Crystal; System; Functional; Remark; Classical barrier for hole capture at charge state +1 (configuration-coordinate diagram) [eV]
zinc oxide; P dopant on an O site, total magnetic moment 1 μB for q = +2 and 0 μB for q = +1; HSE06 hybrid DFT; "one charge is never the lowest (negative U); from an extrapolated curve; such barriers missed their lab check, and real ones can be far lower"; 0.03